DFT results

With GGA-PBEsol, we obtain for In4Ga4As4BiSb3 (space group No. 160) an energy of mixing from InGaAsBi and InGaAsSb in the R3m structure of 1.237 meV/atom and a highest zone-centre vibration of the computed cell of 239.9 cm⁻¹.

Calculations on In4Ga4As4Bi3Sb (space group No. 160) with HSEsol (remark: doubtful: it includes the strain energy of another functional's geometry) yield an energy of mixing from InGaAsBi and InGaAsSb in the R3m structure of 2.401 meV/atom.